Task: estimate the DFT (r2SCAN) result for HfNbB3 (space group Cmcm).
Answer: density 9.61 g/cm³, energy above competing phases 13 meV/atom, cohesive energy 7.25 eV/atom and states at Fermi level 0.14 per eV per atom

Q: What does RPBE give for the (102) surface of PbLaO (space group P4/nmm)?
A: The adsorption energy of OH by RPBE is -1.60 eV.

Q: What does DD-RSH-CAM give for orthorhombic ZnSiN₂?
A: The calculated band gap by DD-RSH-CAM is 5.52 eV.

Q: What does r2SCAN+rVV10 give for LaSc₂Te₄ (space group Cmcm, no. 63)?
A: The elongation of the equilibrium shape is 1.03, the flatness of the equilibrium shape is 1.003, the share of the equilibrium shape on its main form of face is 34 %, the mean surface energy of the equilibrium shape is 0.62 J/m², the formation energy of a 5 nm particle is -1.423 eV per atom and the sphericity of the equilibrium shape is 0.92.

Q: What does hybrid DFT (HSE06) give for monoclinic Ga₂S₃ (space group Cc, no. 9)?
A: The calculated least direct gap is 2.98 eV and the calculated band gap with spin-orbit coupling is 2.98 eV.
Experiment gives Ga2S3 (Cc) a band gap of 3.2 eV.

Task: estimate the the study of a defect in HSE06 (with r2SCAN's lattice and size correction) result for Nb substituting for Si in BeZnSi₂P₄ (space group I-4, no. 82).
Answer: defect's acceptor level by HSE06, above the valence-band top 1.39 eV, defect's deepest level by HSE06, from the nearer band edge 0.63 eV and Nb's donor level below the conduction-band bottom, by HSE06 1.33 eV

Q: What does DFT (r2SCAN) give for La₂Rh₆B (space group Fm-3m, no. 225)?
A: The bulk modulus is 163 GPa.

Q: What does hybrid DFT (HSE06) give for pyrochlore Sm₂Ti₂O₇ (remark: 4f levels left out)?
A: The calculated band gap is 4.48 eV.
Measurements on it find a band gap of 3.5 eV.

Task: estimate the DFT (r2SCAN) result for Mg₄In₂N (space group I4₁/amd, no. 141).
Answer: shear modulus 49 GPa and Young's modulus 119 GPa

Q: What does DFT (r2SCAN) give for InAl₂N₃ (space group P6₃mc, no. 186)?
A: The formation energy is -1.00 eV/atom.

Q: What does r2SCAN+rVV10 give for SiBr₂Cl₂ (1 0 1) (space group P2₁/c, no. 14)?
A: The surface energy is 0.10 J/m2.

Q: What does r2SCAN+rVV10 give for a neutral Al vacancy in Al2SbAs (space group I-42d)?
A: The change of the net moment by a vacancy is 0.00 μB.

Task: estimate the DFT (r2SCAN) result for Hf₇Zr₈WO₃₂ (space group I-42m, no. 121).
Answer: density 8.33 g/cm³, energy above competing phases 63 meV/atom and cohesive energy 7.54 eV/atom

Q: What does r2SCAN+rVV10 give for TiSe₅ (space group Cmcm, no. 63)?
A: The shear modulus is 16 GPa and the Young's modulus is 42 GPa.

Q: What does DFT (PBEsol) give for Ti₆Ga₂C (space group P-3m1, no. 164)?
A: The magnetic moment is 0.00 μB/atom.

Q: What does G0W0 from r2SCAN give for CdBeS2 (space group Pna21) (start: r²SCAN)?
A: The least direct gap by G0W0 from r2SCAN is 4.03 eV and the excess of the least direct gap over the band gap by G0W0 from r2SCAN is 0.00 eV.